First-principles data

- CsCuCd2Te3 (Ama2): r2SCAN+rVV10 formation energy from the elements -0.58 eV atom⁻¹
- NbPS (Immm): r2SCAN+rVV10 formation energy from the elements -1.00 eV atom⁻¹
- Mo3Ti4Zn (R-3m): r2SCAN formation energy from the elements -0.02 eV atom⁻¹
- Ag3As2Rb3 (R-3m): r2SCAN+rVV10 formation energy from the elements -0.42 eV atom⁻¹
- LaReH9 (P-6m2): r2SCAN formation energy from the elements -0.27 eV atom⁻¹
- AlLaZn3 (I-4m2): r2SCAN formation energy from the elements -0.44 eV atom⁻¹
- AgAuH2S2 (Cmme): r2SCAN+D4 formation energy from the elements -0.08 eV atom⁻¹
- B2Rh3Tm (P6/mmm): r2SCAN formation energy from the elements -0.79 eV atom⁻¹
- CsTlSO4 (P-3m1): r2SCAN+rVV10 formation energy from the elements -1.72 eV atom⁻¹
- LiLuRh2 (Fm-3m): PBEsol formation energy from the elements -0.48 eV atom⁻¹
- B2SZr2 (P63/mmc): r2SCAN+rVV10 formation energy from the elements -1.31 eV atom⁻¹
- Cu3S8Ta2Tl3 (C2): r2SCAN formation energy from the elements -0.79 eV atom⁻¹
- AsSc2Zr (I-4): r2SCAN formation energy from the elements -0.83 eV atom⁻¹
- CaF3K (Cmcm): r2SCAN formation energy from the elements -3.69 eV atom⁻¹
- NiPo2 (P-3m1): r2SCAN formation energy from the elements -0.08 eV atom⁻¹
- CsTlI4 (I-4): r2SCAN formation energy from the elements -0.87 eV atom⁻¹
- AuC58Cs7 (P2/m): r2SCAN formation energy from the elements -0.06 eV atom⁻¹
- Rb3Ge2I2Br5 (Fmm2): r2SCAN+rVV10 formation energy from the elements -1.23 eV atom⁻¹
- B2BeCN4 (Cm): r2SCAN+rVV10 formation energy from the elements -0.94 eV atom⁻¹
- Cu2GeMgTe4 (Pmn21): r2SCAN+rVV10 formation energy from the elements -0.30 eV atom⁻¹
- As7Cs2Na (R3m): r2SCAN+rVV10 formation energy from the elements -0.40 eV atom⁻¹
- B6Y (Pm-3m): r2SCAN formation energy from the elements -0.46 eV atom⁻¹
- Li3Zn (P-3m1): LDA formation energy from the elements -0.04 eV atom⁻¹
- CaHfO3 (R3c): r2SCAN formation energy from the elements -3.64 eV atom⁻¹ [measured: CaHfO3 (Pnma): formation enthalpy = -433 kcal/mol (298 K)]
- CaCdP4Si2 (I-4): r2SCAN formation energy from the elements -0.48 eV atom⁻¹
- PdSr (Pm-3m): r2SCAN formation energy from the elements -0.53 eV atom⁻¹
- IrLu2Mg2 (I4/mmm): r2SCAN+rVV10 formation energy from the elements -0.46 eV atom⁻¹
- LuGaSeS (R3m): r2SCAN formation energy from the elements -1.39 eV atom⁻¹
- Cd2In2Mg4Te (I4/mmm): r2SCAN formation energy from the elements -0.14 eV atom⁻¹
- H2Yb (P-62m): r2SCAN formation energy from the elements -0.70 eV atom⁻¹ [measured: H2Yb (Pnma): formation enthalpy = -0.629 eV/atom]
- RaAcTl2 (Amm2): r2SCAN formation energy from the elements -0.40 eV atom⁻¹
- IrPtBe2 (Fm-3m): r2SCAN formation energy from the elements -0.74 eV atom⁻¹